DFT results

A randomly mixed alloy of Cu2HgSiSe2.5S1.5 in Pmn21 was studied in DFT-r2SCAN, where its mixing energy equals 5.6 meV per atom, its interaction parameter Ω equals 0.048 eV per shared site, its density equals 5.88 g/cm3 and its excess volume over the linear Vegard interpolation between end members equals 0.0 %.
Within r2SCAN+rVV10 with HSE06 band edges, a Sr_Ag center in AgMg2AlTe4 (silver magnesium aluminum telluride) in I-42m (under the most favorable growth conditions for the defect) is found to have an energy of formation for net charge +1 with the electron chemical potential at the VBM of 0.32 eV and an energy of formation for net charge -1 with the electron chemical potential at the VBM of 5.05 eV.